Calculated properties

Compound & System & Method & Remark & ΔH_subl at T = 298 K [kJ/mol] \\
\hline
solid Sr(C14H23)2(thf) (C14H23 has SMILES CC(C)c1cc(C(C)C)c(C(C)C)[cH-]1) & molecular solid, C2/c, 2 f.u. per primitive cell & rev-vdW-DF2 & this method missed its lab check on differences between like compounds; this functional's sublimation energies depend on the pseudopotentials & 178.5 \\